With DFT-PBEsol, we obtain for Sc2PtGa (P4/mmm) (remark: doubtful: differences from other cells or methods may come from unequal k-meshes, smearings or other settings) an elastic constant C44 of 66.74 GPa.
Calculations on Hg7Se5Te2 (R3m) ((0001)-plane biaxial strain: +0.75%) with DFT-PBEsol yield a volume of 30.8 Å³/atom.
With GW (G0W0 from r2SCAN), we obtain for ordered CrSeCl0.5I0.5 (Pmm2) a calculated band gap of 1.51 eV.
Calculations on Co3Pt2Si5 (C2/m) with DFT-r2SCAN yield an energy of formation of -0.25 eV/atom.
With SevenNet-l3i5 (machine-learned potential), we obtain for BaV2HfO6 (P4/mmm) a lowest optical phonon at the zone centre (negative if imaginary) of -228.1 cm⁻¹.
Calculations on Li7TaO6 (R3) (+0.5% biaxial strain in the (10-10) plane) with DFT-HSE06 yield a lattice constant c of 14.64 Å, a density of 4.196 g/cm³, a mean distance to the nearest neighbour of 1.920 Å, a shortest distance from O to its first shell of neighbours of 1.857 Å, a longest distance from O to its first shell of neighbours of 2.076 Å and a strain normal to the (10-10) plane of -0.364 %.
Calculations on Pb5SnS5Se (Pm) (+2% uniaxial strain parallel to [100]) with DFT-PBEsol yield a volume of 25.9 Å³/atom.
With DFT-HSE06, we obtain for Sc2C (P-3m1) (at 4 GPa) a calculated band gap of 0.00 eV.
Calculations on Al5WCo4 (P4/mmm) with DFT-PBEsol yield an energy of formation of -0.46 eV/atom.
Calculations on ordered Hg0.2Cd0.8Se0.4Te0.6 (R3m) with vdW-DF-C09 yield a volume of 32.2 Å³/atom.
Calculations on ZnAl4As4S (R3m) with DFT-HSE06 yield a volume of 22.4 Å³/atom.
Calculations on BaCaTi2O6 (P4/mmm) with MS2 (remark: doubtful: it includes the strain energy of another functional's geometry) yield an energy of formation of -3.32 eV/atom.
Calculations on cubic strontium molybdate(IV) (Pm-3m) with rMS-RPBEl yield a volume of 12.8 Å³/atom.
Calculations on ScNiO3 (Pnma) (ferromagnetic (001) planes stacked antiferromagnetically) with DFT-PBEsol yield a volume of 9.3 Å³/atom.
With DFT-r2SCAN, we obtain for Co2TaSi2 (I4/mmm) ((100)-plane biaxial strain: -1.2%) a calculated band gap of 0.00 eV.
Calculations on In4Al2P3Sb2As (R3) (-2.25% biaxial strain in the (10-10) plane) with DFT-r2SCAN yield a calculated smallest direct gap of 0.196 eV.
Calculations on S (sulphur) (C2/c) ((100)-plane biaxial strain: -0.75%) with r2SCAN+D3(BJ) yield a hole mass (harmonic mean over directions) of 1.934 m_e, an energy relative to the unstrained cell of 0.199 meV/atom and a mean in-plane stress, positive in tension of -0.113 GPa.
With GFN1-xTB (tight binding), we obtain for ordered Si0.5Ge0.5 (P-4m2) a volume of 23.1 Å³/atom.
With DFT-PBEsol, we obtain for SbGaF6 (R-3) an energy of formation of -2.42 eV/atom.
With rVV10, we obtain for C6H6S4 (P21) a volume of 12.6 Å³/atom.
Calculations on In6N4PAs (P3m1) (at p = 4 GPa) with DFT-r2SCAN yield a volume of 18.3 Å³/atom.
Calculations on Mg7Sn (P-6m2) with DFT-r2SCAN yield a calculated band gap of 0.00 eV.
With DFT-PBEsol, we obtain for LaTiAl2O6 (P4/mmm) (using the LaYAl2O6 cell parameters) a density of states within about 0.2 eV of the Fermi level of 0.273 states/eV per atom, a spin polarisation near the Fermi level of 99.89 % and a largest spin moment on one atom of 0.985 μB.
Calculations on Y2Si2O7 (Fd-3m) (+1% uniaxial strain along [110]) with BLYP (remark: doubtful) yield a hole mass (harmonic mean over directions) of 1.584 m_e.